{"formula": "thorutite (thorium titanate)", "xc": "HSE06", "net moment [μB per atom]": 0.00}
{"formula": "orthorhombic ZnWTeO6", "sg": "I222", "xc": "r2SCAN", "net moment [μB per atom]": 0.00}
{"formula": "Li2LaAs2", "sg": "P-3m1", "xc": "r2SCAN", "net moment [μB per atom]": 0.00}
{"formula": "cubic EuRu2", "sg": "Fd-3m", "xc": "r2SCAN", "net moment [μB per atom]": 1.59}
{"formula": "MnVO3", "sg": "Pna21", "xc": "r2SCAN", "remark": "the magnetic order is undecided", "net moment [μB per atom]": 1.20}
{"formula": "rhombohedral NaSbTe2", "sg": "R-3m", "xc": "HSE06+D3", "net moment [μB per atom]": 0.00}
{"formula": "orthorhombic Cs2AsF5", "sg": "Cmcm", "xc": "r2SCAN", "net moment [μB per atom]": 0.00}
{"formula": "cubic CeAu2Cd", "sg": "Fm-3m", "xc": "r2SCAN", "net moment [μB per atom]": 0.29}